DFT results

- underdense amorphous InGaZnO₄ of density 5.24 g/cm³, O atom (bonded to 1 In, 1 Ga and 1 Zn; 3.14 Å from the defect) at interstitial H (charge +1; as a hydroxyl; nearest metals Ga at 2.4 Å, In at 2.6 Å, Zn at 3.2 Å, Zn at 3.4 Å and Ga at 3.8 Å): r2SCAN (remark: not checked against measurements; a learned potential made the glass; the structure isn't a minimum in HSE06; without the cell's charged background, about 0.2 eV higher per unit of positive charge; with the core hole its sign may differ) initial-state oxygen 1s core-electron binding energy minus its mean value in the film without defects -0.20 eV, initial-state contribution to the O 1s binding energy shift, referenced to the same atom with no defect present 0.00 eV